Calculated properties

formula; space group; case; theory; remark; result
Cu-Rh-Al compound CuRh3Al4; Im-3m, No. 229; -; RPA@r²SCAN; -; ΔH_f -0.85 eV per atom
Mn-Pt compound MnPt5; Cmmm, No. 65; -; HSE06; -; ΔH_f -0.43 eV per atom
Ba2BrCIN2; Cm, No. 8; -; r2SCAN; -; "a-axis length 10.40 angstrom; b-axis lattice constant 4.714 angstrom; lattice constant c 8.408 angstrom; crystal density 4.220 g cm⁻³; mean nearest-neighbour distance 2.293 angstrom; conventional unit cell angle β 95.42 °"
GeInSbTe4; R3m, No. 160; (0001) biaxial strain, ε_∥ = +2%, ε_⊥ = 0; HSE06; -; calculated energy gap 0.58 eV
Ti-Zn-Ga compound Ti2Zn3Ga; Pmm2, No. 25; -; PBEsol; -; "lowest zone-center optical phonon frequency (negative if imaginary) 88.96 cm-1; electron-phonon coupling parameter 0.467; mean free path l_e of conduction electrons at 300 K 3.158 nm"
Cs2SnSb2 (cesium tin antimonide); Ibam, No. 72; -; HSE06; -; calculated energy gap 1.26 eV
rock-salt BaTe; Fm-3m; -1.5% biaxial strain in the (001) plane; PBEsol; without LO-TO splitting; ω_max(Γ) 107 cm-1
AlB2N3; Cmc21; +3% biaxial strain in the (001) plane, other dimensions held; HSE06; -; calculated direct band gap 5.635 eV
TbY2Si6 (terbium yttrium silicide); R-3m, No. 166; -; PBEsol; "not the ground state; without LO-TO splitting"; ω_max(Γ) 443 cm-1
Sc-Ni compound ScNi5; F-43m, No. 216; (111) biaxial strain, ε_∥ = +1.6%, ε_⊥ = 0; r2SCAN; -; "mean nearest-neighbour distance 2.471 angstrom; shortest Sc–X distance (X in the first shell) 2.761 angstrom; distance from Sc to its farthest first-shell neighbor 2.902 angstrom"
InGaS2 (indium gallium sulfide); R3m, No. 160; -; rVV10; -; lowest zone-center optical phonon frequency (negative if imaginary) 22.56 cm-1
Na3Tl2InO6; C2/m; -; r²SCAN+D3(BJ)-ATM; -; directionally averaged hole effective mass (harmonic mean) 1.307 mₑ
CsKNa2S2 (cesium potassium sodium sulfide); P4mm, No. 99; -; PBEsol; -; "lowest zone-center optical phonon frequency (negative if imaginary) 71.19 cm-1; mean electronic dielectric constant ε_∞ 3.820; average κ_L at 300 K 0.832 W/mK; κ_lat ⊥ c at 300 K 1.002 W/mK; c-axis lattice thermal conductivity at 300 K 0.491 W/mK; average lattice thermal conductivity of the isotopically pure crystal at 300 K 0.832 W/mK"
A15 PtTi3; -; at 4.5 gigapascals; mBEEF; -; DOS near E_F (about ±0.2 eV) 1.145 states/eV per atom
Ru2Si (ruthenium silicide); P-62m, No. 189; cell parameters taken from Co2Si; r2SCAN; -; DOS near E_F (about ±0.2 eV) 0.502 states/eV per atom
AsNbPW; Imm2, No. 44; -; r2SCAN; -; average volume per atom 16.0 Å3/atom
Ti-Ir compound TiIr; Pnma, No. 62; -; HSE06; -; ΔH_f -0.93 eV per atom
Ge2PW6; P-62m, No. 189; -; PBEsol; -; ΔH_f 0.07 eV per atom
RbLiZnS2 (rubidium lithium zinc sulfide); C2/c, No. 15; -; r2SCAN; -; "lowest zone-center optical phonon frequency (negative if imaginary) 40.47 cm-1; mean electronic dielectric constant ε_∞ 4.011; n_∞ (orientational average) 2.003"
chalcopyrite BeN2Si; -; at 7.5 gigapascals; HSE06; -; calculated energy gap 4.89 eV
La-Rh compound La2Rh; R-3m, No. 166; -; LDA; -; "DOS near E_F (about ±0.2 eV) 1.097 states/eV per atom; mean Fermi speed 3.292 10⁵ m/s"
OS5SbScZn2; P1, No. 1; -; r2SCAN; -; "crystal density 4.206 g cm⁻³; mean nearest-neighbour distance 2.220 angstrom; a-axis length 6.082 angstrom; b-axis lattice constant 6.207 angstrom; lattice constant c 6.396 angstrom; average distance between O and its 3 nearest neighbours 2.068 angstrom"
AgLaOSe; P4/nmm, No. 129; -; HSE06; -; ΔH_f -2.15 eV per atom
CV2; P-3m1; +3% uniaxial strain along [0001]; r2SCAN; -; average Poisson strain -0.476 %
InGaZnO4 (indium gallium zinc oxide); R3m, No. 160; at 10 gigapascals; PET-OMAD-S (machine-learned potential); -; "average κ_L at 300 K 20.29 W/mK; κ_lat ⊥ c at 300 K 25.19 W/mK; c-axis lattice thermal conductivity at 300 K 10.47 W/mK; average lattice thermal conductivity of the isotopically pure crystal at 300 K 20.86 W/mK"
MoRh2Cu; Pmmm; -; r2SCAN; -; "crystal density 11.12 g cm⁻³; mean nearest-neighbour distance 2.646 angstrom; a-axis length 2.746 angstrom; b-axis lattice constant 3.633 angstrom; lattice constant c 5.469 angstrom; average Rh-site bond length (12 nearest neighbors) 2.684 angstrom"
Ag2BiSbSe4; P2/m, No. 10; -; MACE-MPA-0 (machine-learned potential); -; average volume per atom 24.9 Å3/atom
ClGeH3; Cmc2_1, No. 36; at 1.5 gigapascals; r²SCAN+D3(BJ); -; lowest zone-center optical phonon frequency (negative if imaginary) 56.11 cm-1
Al3Bi2Ga3P4; Pmm2, No. 25; -; r2SCAN; -; ΔH_f -0.35 eV per atom
AlCl5H2; P1, No. 1; -; rVV10; -; "Hill-averaged shear modulus G_H 5.25 GPa; isotropic Young's modulus in the Voigt–Reuss–Hill (VRH) scheme 13.06 GPa; Poisson's ratio (Hill) 0.243"
SrMg2P2 (strontium magnesium phosphide); P-3m1, No. 164; +1.6% [0001] uniaxial strain; PET-MAD-S 1.6+D3(BJ) (machine-learned potential); -; "average κ_L at 300 K 7.119 W/mK; κ_lat ⊥ c at 300 K 7.651 W/mK; c-axis lattice thermal conductivity at 300 K 6.056 W/mK; average lattice thermal conductivity of the isotopically pure crystal at 300 K 7.224 W/mK"
GaAl4P5 (gallium aluminum phosphide); I-4m2, No. 119; -; r2SCAN; -; average volume per atom 20.4 Å3/atom